Simulation summary

Hf2Zr3O10 in I4/mmm, -1% biaxial strain in the (001) plane; PBEsol; lattice parameter a 3.534 Å; cell length c 25.34 Å; mass density 8.297 g/cc; average nearest-neighbor distance ⟨d_NN⟩ 2.171 Å; minimum first-shell distance around Hf 2.167 Å; maximum first-shell bond length around hafnium 2.167 Å
NiCo2Si in Fm-3m; PBEsol; E_f -0.4 eV/atom
TiSTe, 2D sheet, +3% uniaxial strain along a shortest lattice vector; BLYP (remark: doubtful); E_vac − E_CBM 4.6 eV
GaAl2PAs2 in P3m1, at 2 GPa; GW (G0W0 from PBE); calculated E_g^dir 2.212 eV